Simulation summary

## WSeTe (No. 186), free-standing 2D crystal, 4 layers
DFT-LDA results
remark: doubtful
workfunction: 5.25 eV

## rock salt scandium nitride(001) slab (No. 225), 18.0 Å film
GGA-PBE results
workfunction: 3.24 eV

## TiPdSi2(010) slab (No. 11), 3.5 Å film
GGA-PBEsol results
workfunction: 4.62 eV

## boron phosphide (No. 194), free-standing 2D crystal, 5 layers
GGA-PBEsol results
workfunction: 5.20 eV

## RhIrO4 (Cmmm), (010) surface, 12.7 Å film
GGA-PBE results
workfunction: 6.14 eV

## half-Heusler LuAuSn(110) slab, 9.4 Å film
vdW-DF-C09 results
workfunction: 3.71 eV

## Ga2Cu(110) slab (No. 225), 8.1 Å film
GGA-PBEsol results
workfunction: 4.63 eV

## bcc radium(110) slab, 17.9 Å film
r²SCAN results
workfunction: 2.32 eV